DFT results

r2SCAN0 gives Cl substituting for S (site 3 of 4) in CuPbAsS3 (Pmn21) (1 in 12) a computed maximum bandgap in the neighbourhood of the Fermi energy of 2.134 eV, a computed HOMO-LUMO energy gap ΔEHL of 2.134 eV, a net magnetic moment of the simulation cell (spin only) of 1 Bohr magnetons and a highest spin moment of any atom of 0.373 Bohr magnetons. In the lab, undoped CuPbAsS3 (Pmn21) shows a band gap of 1.33 eV (295 K). PET-MAD-S 1.6 (machine-learned potential) predicts that the (110) facet of LaYAuZn (No. 99) (10.2 Å film) has a surface energy per unit area of 0.94 J/m². r2SCAN+rVV10 gives a slab model of the (100) surface of Pb2SnS3 (about 8 Å thick ({110} on the underlying cubic axes)) a valence band maximum below the vacuum level of 4.62 eV. HSE06 gives a selenium-for-tellurium substitution (next to 4 Ba and 2 Ca) in Ba3CaTe4 (No. 13) (12.5% Se) a cell parameter a of 8.385 Å, a unit-cell parameter b of 9.690 Å, a unit-cell edge length c of 8.378 Å, an average distance from the dopant site to its 6 nearest neighbors of 3.321 Å and an atomic volume change ΔΩ/Ω0 of -2.031 %. HSE12 gives Sr2SbBr (No. 141) (remark: doubtful) a CBM effective mass of 0.39 m_e. r²SCAN predicts that neutral antisite platinum on the tin sublattice in Pt4GaSn (No. 123) (24-atom cell, from the pure elements) has an energy of formation of 2.37 eV. r²SCAN gives Sc2Zr3TiNb2C8 (No. 12) an E_form of -0.88 eV/atom. r²SCAN gives a slab model of the (100) surface of Co3Si (about 8 Å thick, with Ni for the outermost Co) (remark: doubtful) a vacuum work function of 4.90 eV. PBEsol predicts that the (100) facet of Sr2InAs2 (No. 36) (6.5 Å film) has a vacuum work function of 3.23 eV. HSE06 gives the (101) surface of HfNb2N (P4/nmm) (9.3 Å film) a computed Eg of 0.00 eV. SevenNet-0 (machine-learned potential) predicts that Cl substituting for O in Y2AuP2O (C2/m) (1 in 6) has an energy of substitution of 2.88 eV. HSE06 gives HfTi6Sn4 (No. 166) a DOS within ~0.4 eV of EF of 0.706 states/eV per atom.